Compound  Space group  System  Method  Remark  Result
amorphous Ga-Zn oxide (Ga:Zn = 1:5)  -  O atom (bonded to 4 Zn; 3.38 Å from the defect) at an O vacancy holding one H (charge -1; as H on metal; the missing O was bonded to 4 Zn; nearest metals Zn at 1.6 Å, Zn at 1.8 Å, Zn at 1.8 Å, Zn at 2.5 Å and Zn at 3.4 Å)  r²SCAN  not checked against measurements; a learned potential made the glass; metals trap two of the electrons, and in HSE06 such forms are almost never as stable as charge +1; without the cell's charged background, about 0.2 eV higher per unit of positive charge; with the core hole its sign may differ  initial-state oxygen 1s core-electron binding energy minus its mean value in the film without defects -0.03 eV; O 1s BE shift (initial state only, same atom, defective minus pristine) -0.17 eV
amorphous GeS2  -  one H2O molecule  transition-state theory on PBE0-D3(BJ) on r²SCAN+rVV10 geometries  not checked against measurements; a learned potential made the glass; uncertain by an order of magnitude or more; a real film may be far more permeable; in some cells a lower path may be missing, or what the saddle joins is unconfirmed, or the barrier is only a lower bound for its path, or one of the path's saddles is unconfirmed, so the barrier may be too low, or the top is approximate, as no saddle converged  5-cell median of log₁₀ permeability at 200 °C in the dilute limit, with permeability in mol·m/(m²·s·Pa) -14.6; 5-cell median of log₁₀ permeability at 400 °C in the dilute limit, with permeability in mol·m/(m²·s·Pa) -14.7
amorphous In-Ga oxide (In:Ga = 2:1)  -  O atom (neighbours Ga at 1.82 Å (which has 4 O), In at 2.06 Å (6 O), In at 2.06 Å (6 O)), defect-free, quenched sample 7, 1 eV broadening, energy scale calibrated to ZnO's measured peak  r²SCAN with half a core hole  not checked against measurements; a learned potential made the glass  O K-edge XAS peak cross-section (1st of 4 peaks) 0.75 Mb; X-ray absorption cross-section σ at the 2nd of 4 O K-edge peaks 0.71 Mb; O K-edge XANES peak cross-section (peak 3 of 4) 0.90 Mb; O K-edge XAS peak cross-section (peak 4 of 4) 0.52 Mb
amorphous InGaZnO4 surface with OH at an areal density of 6.9 nm⁻²  -  N atom (in C8H23N2Si; bonded to 2 C and Si, and to Ga of the surface) of reacted SiH2(NEt2)2 (turned into C8H23N2Si (with H from the slab, on Ga and O)), 0.43 nm⁻² coverage  PBEsol ΔSCF on r²SCAN+rVV10 geometries  its lab check passed, but had no case like this; one small patch, and a learned potential made the glass; the surface is metastable, as it has a lower form; other products may be lower  N 1s BE (vs. E_vac of the adsorbate-free surface, one-point calibration to experiment) 403.81 eV
one C atom on free-standing graphene with a four-atom hole (one C and its three neighbours)  -  -  rev-vdW-DF2 on r²SCAN+rVV10 geometries  barely checked against measurements  atomic binding energy at the strongest binding site (free-atom reference, exothermic positive) 8.12 eV; deepest-site energy with respect to the adsorbed atom on the undefected layer -6.78 eV
reaction Rh(CH2CHCHCH2)(Cp)* → Rh(CH2CHCHCH)(Cp)* + H* on Rh(100)  -  -  r²SCAN+rVV10//rev-vdW-DF2  the same calculation in rev-vdW-DF2 missed its lab check; an adsorbate's ring lies on the surface, and has nearly left its metal; it probably has a faster way to split  Ea from the adsorbed reactant 0.70 eV
α-alumina  -  V_O–C_Al complex, net spin moment: 0 μB for charge +3, 1 μB for charge +2, metastable defect configuration for charge +3  HISS  one charge is never the lowest (negative U); this method missed its lab check  charge-state transition level (2+/3+) referenced to the VBM 3.91 eV; charge-state transition level (2+/3+) under the CBM 5.54 eV
cubic Ga3AlP4  P-43m, #215  point defect Re_Ga, atomically ordered alloy, growth limit most favourable to defect formation, rhenium and gallium chemical potentials of -0.13 and -0.39 eV, respectively, measured from the elements  r²SCAN with HSE06 band edges  not checked against measurements  E_form (EF at midgap) 2.43 eV
the second transition state in the aqueous cleavage of the Si-N bond of SiF3-N(SiH3)2 (a cluster model of silicon nitride) by water  -  2 further explicit waters, in pure water, associative path; at this point: Si-O forms  ωB97M-V/SMD//B3LYP-D4  -  Wiberg bond order between the central Si and the leaving N 0.71; intrinsic atomic orbital (IAO) charge on the Si center 1.97 e; partial charge on the leaving nitrogen from intrinsic atomic orbital analysis -1.35 e; Wiberg bond order of the Si–O bond being formed 0.07
a-InGaZnO (In:Ga:Zn = 2:3:1)  -  Ga atom (bonded to 4 O at 1.84 to 1.94 Å), defect-free quenched configuration #5  HSE06 on r²SCAN geometries  such values missed their lab check; a learned potential made the glass  ⁷¹Ga QCC (C_Q) 22.7 MHz
4H-SiC(0001)/Al2O3 interface structure  -  Al atom (bonded to 3 O at 1.83 to 1.84 Å and 1 Al at 2.74 Å; 1.6 Å from the defect's centre; 4.3 Å into the amorphous Al2O3 from the interface at the Si face (0001) of 4H-SiC) at an O vacancy (charge 0; 2.9 Å into the amorphous Al2O3 from the interface at the Si face (0001) of 4H-SiC) in a stack  r²SCAN ΔSCF on HSE06 geometries  atoms' shifts narrowly missed their lab check; one small model of the interface; the frozen core made Al's shifts 12% off in test molecules  Al 2p CLS vs. the same atom with the defect absent -1.10 eV
Mo in place of one Ru atom 4.2 Å below the Al/Ru-terminated RuAl(110) surface  -  -  rev-vdW-DF2  -  vertical position of Mo above the clean surface's outermost atoms -4.00 angstrom; Mo displacement from the ideal lattice site 0.23 angstrom; distance from the molybdenum atom to its nearest ruthenium neighbor 2.61 angstrom; distance from the molybdenum atom to its nearest aluminum neighbor 2.66 angstrom; Bader charge of the molybdenum atom -0.19 e; maximum host-atom displacement Δr_max 0.27 angstrom
the reaction NH* → H* + N* on Ru(10-15) precovered with 8.9 NH per nm²  -  1.35 nm² cell  RPBE//rev-vdW-DF2  not checked against measurements; the layer rearranges into a higher form than its reference, and a lower one may exist  reaction energy at infinite separation of the adsorbed species 0.02 eV
pristine Ir(111)  -  band of the bend of CH bonded to two C and Ru (the 6th highest in wavenumber of 6 such; 3 modes per cell) at the reacting site after the step RuCp2 → Ru(C5H5)* + C5H5*, 1.0 nm² per periodic cell  r²SCAN+rVV10  such values missed their lab check in r2SCAN+rVV10; the product may have lower forms  intensity-weighted mean harmonic frequency 801 cm⁻¹; ω_harm (D in place of H) 605 cm⁻¹
Si0.5Ge0.5(100)-(2×1) with the single dangling bond of every dimer atom passivated by H  -  band of the antisymmetric C-H stretch of CH3 bonded to N (mixed with the antisymmetric C-H stretch of CH3 bonded to C; the higher in wavenumber of 2 such; one mode per cell) at the reacting site after the step Si-H* + Hf(NEtMe)4 → Si-Hf(NEtMe)3* + HNEtMe, 1.2 nm² per periodic cell  rev-vdW-DF2  one random arrangement of the alloy; the product may have lower forms  mean bond distance of the stretching bonds 1.101 angstrom
SiH2Cl2 on InP(100)(2×2) terminated by P dimers carrying one H per dimer  -  associative (non-dissociative) adsorption at 0.72 nm⁻²  rev-vdW-DF2//r²SCAN+rVV10  not checked against measurements; at best metastable, as a reacted form is lower in r2SCAN+rVV10  E_ads (negative for stable adsorption) -0.43 eV